crystal, space group, case, method, remark, result, experiment
ordered Hf₀.₅Ti₀.₅O₂, P2/c, -, "Meep, on r2SCAN with the gap of HSE06", -, metalens zone efficiency at 365 nm 77 %, -
ordered PbTe₀.₇₅S₀.₂₅, R-3m, "temperature: 600, bands: hse06, carriers: holes, doping: 19", "AMSET without the carriers' screening of phonons (r2SCAN's bands fitted to HSE06's, with spin-orbit coupling)", -, "μ_p at 600 K from AMSET 112 cm²/(V s); hole mobility μ_h at 600 K along the second-highest-mobility axis (AMSET) 130 cm²/(V s); relative contribution of polar optical phonons to hole scattering in the pure crystal at 600 K 97 %; polar optical phonon scattering rate of holes in the pure crystal at 600 K 107.9 per ps; μ_h (p = 10¹⁹ cm⁻³, 600 K, AMSET) 95 cm²/(V s); hole conductivity σ_p from AMSET (10¹⁹ holes/cm³, 600 K) 154 S/cm", -
Cu₆AsSe, P4mm, -, r2SCAN+D4, -, ΔH_f 0.1 eV/atom, -
SrBiGaTiO₆, Pm, -, HSE06 hybrid DFT, -, calculated electronic band gap 4.1 eV, -
Fe2O3, Ia-3, -, PBEsol+DMFT at 600 K with no U on the anions, -, photon energy at which an insulator's DMFT absorption coefficient reaches 5 μm⁻¹ 3.3 eV; α_DMFT(λ = 633 nm) 0.0 per μm; DMFT-calculated reflectivity R at λ = 633 nm 11 %; energy gap of the paramagnetic state in the DFT+DMFT calculation of optical properties 3.1 eV; solar absorptance α_s of a 200 nm thick film (DMFT) 4 %, band gap = 1.9 eV (β)
K₂Mg₄Bi₂TeSe, P2₁, (12-1) face, r2SCAN+rVV10, -, specific surface energy 0.4 J/m², -
Mg₂Cu₂SnGe, P-4m2, -, r2SCAN+rVV10, -, elastic shear modulus 38 GPa; Young's modulus of elasticity 99 GPa, -
Pd₅CuZn₃, I4mm, -, DFT (PBEsol), -, 300 K nanowire resistivity for a square cross section 8 nm on a side 22.0 uOhm cm, -
SrCa₃Al₃Si₅, P-6m2, -, r2SCAN meta-GGA, -, net magnetization 0.0 μ_B/atom, -
LiAlW₂Si₃N₈, Cm, temperature: 300, Boltzmann equation in r2SCAN, -, "mean phonon thermal conductivity at 300 K calculated with the r2SCAN functional 99.0 W m⁻¹ K⁻¹; minimum principal component of κ_ph(300 K) from the BTE at the r²SCAN level 8.42 W m⁻¹ K⁻¹; κ_ph anisotropy ratio (max/min, 300 K, r2SCAN-BTE) 17.98; r2SCAN BTE mode-averaged phonon linewidth normalized by frequency at 300 K 0.35 %; ratio of coherence conductivity κ_c to total lattice thermal conductivity κ_L at 300 K (BTE with the r2SCAN functional) 0.20 %", -
LiVS2, R-3m, -, r2SCAN+rVV10, -, mass density 3.24 g cm⁻³; E_hull (compound itself excluded from the hull) 16 meV atom⁻¹; E_coh 4.54 eV/atom, -
HgGa₂SiP₄, I-4, (110) face, r2SCAN meta-GGA, may be polar, specific surface energy 0.8 J/m², -
InTe₂, P-3m1, -, r2SCAN+rVV10, -, ΔH_f -0.2 eV/atom, -
Ta3Tc, P4/nmm, -, r2SCAN meta-GGA, -, calculated electronic band gap 0.0 eV, -
LaGeTaO6, P312, -, r2SCAN meta-GGA, -, elastic shear modulus 60 GPa; Young's modulus of elasticity 158 GPa, -
ordered Hg₀.₄Zn₀.₆Se, P2₁, -, r2SCAN+rVV10, -, net magnetization 0.0 μ_B/atom, -